[DFT (r2SCAN)] FrLuSe2 [R-3m]: E_form = -1.9 eV/atom
[DFT (LDA)] Al₃In₂RhY₃ [P-62m, hexagonal] (remark: doubtful: it includes the strain energy of another functional's geometry): E_form = -0.7 eV/atom
[rVV10] TeAsI [P2₁/m, monoclinic], ultrathin sheet, 1 layer: E_form = -0.2 eV/atom
[PET-MAD-S 1.6 (machine-learned potential)] In₄AuSb [R-3m, rhombohedral]: E_form = -0.1 eV/atom
[DFT (r2SCAN)] TiScN [Pnma, orthorhombic]: E_form = -1.4 eV/atom
[hybrid DFT (HSE06)] Pb₅SSe₃Te [Cm, monoclinic]: E_form = -0.6 eV/atom
[DFT (r2SCAN)] Mo₃WP₆Sb₂ [Cm, monoclinic]: E_form = -0.3 eV/atom
[PET-OMat-S (machine-learned potential)] Co₈Ti₃LiSi₄ [Pm-3m, cubic]: E_form = -0.6 eV/atom